First-principles data

| crystal | space group | case | functional | result |
|---|---|---|---|---|
| BNi2 | Fm-3m, No. 225 | (100) slab, spin-paired calculation | r2SCAN meta-GGA | surface energy γ 2.55 J m⁻² |
| Cu2La4Te3 | Cmc2_1, No. 36 | (108) slab | r2SCAN meta-GGA | surface energy γ 0.78 J m⁻² |
| As7FNd8O31Po | P1, No. 1 | - | r2SCAN meta-GGA | ρ_calc 6.13 g/cc; E_hull (compound itself excluded from the hull) 35 meV atom⁻¹ |
| AsAuGeTe | R3m, No. 160 | - | r2SCAN+rVV10 | E_form 0.09 eV/atom |
| HfPb2S4 | Pbam, No. 55 | - | r2SCAN+rVV10 | modulus of elasticity in shear 21 GPa; Young's modulus of elasticity 55 GPa |
| Ge3O16Zr5 | P-4, No. 81 | - | DFT (PBEsol) | magnetization M 0.00 μB per atom |
| Mn3N4V | Pm-3m, No. 221 | - | r2SCAN meta-GGA | E_form -0.73 eV/atom |
| GaSSi | R-3m, No. 166 | - | r2SCAN+rVV10 | computed Eg 1.37 eV |